ZnIn3AsTe4 [P1, No. 1]; PBEsol (remark: doubtful); ε(0) 14.8
In2GaAl2P5 [I-4m2], +0.75% shear strain between [110] and [001]; PBEsol; ε(0) 12.3
RbNaZnS2 [C2/c, No. 15]; r2SCAN; ε(0) 9.4
Sr3Al2As4 [C2/c, No. 15], +0.75% (100) biaxial strain; PBEsol (remark: doubtful); ε(0) 18.0
NaZnCl3 [Cmc21]; r2SCAN+D3(BJ); ε(0) 4.9
β-aluminum titanate [Cmcm, No. 63], +1% [001] uniaxial strain; r2SCAN; ε(0) 15.7
Rb2HOCl [P21/m]; r2SCAN+D3(BJ)-ATM; ε(0) 5.8
SrZnP [C2/m, No. 12]; PBEsol (remark: doubtful); ε(0) 19.0
zinc-blende AlAs [F-43m]; r2SCAN; ε(0) 10.2; vs experimental value: static permittivity 10.06 (zincblende)
HgGaAlTe2Se2 [C2, No. 5]; r2SCAN+D3(BJ); ε(0) 12.5
KAuSe2 [P4/mbm, No. 127]; r2SCAN+D3(BJ) (remark: doubtful); ε(0) 9.9
H4PbNCl3 [R3, No. 146], +1.12% shear, axes [1-100] and [0001]; r2SCAN; ε(0) 16.2
CaAl2SiGeO8 [P3]; PBEsol; ε(0) 7.2
BaSr2CaSe4 [P2/m]; r2SCAN; ε(0) 12.3
In2Ga2AlAs3P2 [Cm]; PBEsol (remark: doubtful); ε(0) 14.7
Al2Ga2SiO8 [C2/m, No. 12]; PBEsol; ε(0) 9.5